Simulation summary

At the ωB97M-V/SMD//B3LYP-D4 level, Si-Si bond cleavage in SiH$_2$(OH)-SiH(SiH$_3$)$_2$ (a cluster model of silicon) by HF in aqueous solution (3 further explicit waters, etchant at 1 mol/L, associative path) (remark: this method missed its lab check) shows a gas-phase electronic part of the Gibbs energy barrier at 25 °C of 44.1 kJ/mol, a continuum solvation part of the Gibbs energy barrier at 25 °C of -37.7 kJ/mol, a zero-point part of the Gibbs energy barrier at 25 °C of 8.2 kJ/mol, a thermal enthalpy part of the Gibbs energy barrier at 25 °C of -0.2 kJ/mol and an entropic (-TΔS) part of the Gibbs energy barrier at 25 °C of 50.4 kJ/mol.

According to HSE06 on r²SCAN geometries, an O atom (neighbours Ga at 1.85 Å (which has 4 O), Ga at 1.88 Å (4 O), In at 2.11 Å (5 O); 2.6 Å from the defect) at an O vacancy holding one H (charge -1; as H on metal; the missing O was bonded to 2 In and 1 Ga; nearest metals Ga at 2.0 Å, In at 2.6 Å, In at 2.9 Å, Ga at 2.9 Å and Zn at 3.3 Å) in low-density amorphous InGaZnO$_4$ (5.53 g/cm³) (remark: such values missed their lab check; a learned potential made the glass; metals trap two of the electrons, and in HSE06 such forms are almost never as stable as charge +1) has a quadrupole coupling C_Q of ¹⁷O of 5.45 MHz and a field-gradient asymmetry η of 0.19.

At the DFT-r2SCAN level, Re substituting for Ru in amorphous Ru$_{50}$Ta$_{50}$ (mean over sites) (remark: this method missed its lab check; a learned potential made the glass; only 2 sites gave a value; sites were chosen for an easy hop of the host's atom) shows an activation energy of the vacancy hop relative to Ru's own (barrier difference less binding) of 0.20 eV.

At the DFT-r2SCAN level, a Si dangling bond (backed by two Si and one O) near the interface of SiO2 on Si(001) (1.2 Å into the Si from interface 1, total charge +1, reaction: Si-H → H in one of that atom's back bonds) (remark: one path at one site in one model; the same calculation in HSE06 missed its lab check) shows a reverse barrier of 0.04 eV.

At the DFT-HSE06 level, Ga interstitial migration in alpha-quartz silica (path: the lowest for long-range travel along one line, charge +3) (remark: a rival form or path lies close; a loosely converged saddle; not checked against measurements) shows a lowest principal value of the saddle's elastic dipole less the ground state's orientation average (positive if it expands the crystal) of -5.3 eV, a middle principal value of the saddle's elastic dipole less the ground state's orientation average (positive if it expands the crystal) of -3.1 eV and a highest principal value of the saddle's elastic dipole less the ground state's orientation average (positive if it expands the crystal) of 2.2 eV.

At the r²SCAN+rVV10 level, PO(OMe)3 adsorbed on hydroxylated α-Al2O3(0001), with 15.3 bridging OH per nm² (coverage 0.73 per nm², intact) shows a deformation energy of the surface of 0.12 eV, a deformation energy of the adsorbate of 0.09 eV, an interaction energy of the deformed adsorbate and surface of -1.05 eV and a nonlocal dispersion term of the adsorption energy of -0.40 eV.

At the DFT-r2SCAN level, a free-standing (110) nanofilm (thickness 1.98 nm) of copper dialuminide (space group I4/mcm) (19 atomic layers, both faces Al-terminated and cut 0.77 Å above the next Cu layer, 300 K, current along [001], by projection on atomic spheres) shows a share of the ballistic conductance (layer 7 from the top, Al) of 2.3 %, a share of the ballistic conductance (layer 8 from the top, Al) of 4.5 %, a share of the ballistic conductance (layer 9 from the top, Al) of 2.3 % and a share of the ballistic conductance (layer 10 from the top, Cu) of 11.4 %.

According to DFT-HSE06, O on the C site (OC) in 3C-silicon carbide (space group F$\bar{4}$3m) (3C polytype, charge +1, spin 1/2, about Td symmetry, nucleus: Si with 3 C at 1.84 Å and 1 O at 2.02 Å, with the most spin, mean of 4 alike) (remark: the cell is far too small for this state) has a net spin on the atom (in its Voronoi cell) of 0.039 electrons, a net s spin on the atom (in its PAW sphere) of 0.001 electrons, a net p spin on the atom (in its PAW sphere) of 0.016 electrons and a net d spin on the atom (in its PAW sphere) of 0.001 electrons.